With HSE, we obtain for the zinc hafnium tantalum oxide ZnHfTa₂O₈ (space group P4̄2₁m, No. 113) an E_form of -2.9 eV/atom.

Calculations on the iridium bismuth antimonide Ir₂BiSb₅ (space group C2/m, No. 12) with HSE yield a computed band gap E_g of 0.2 eV.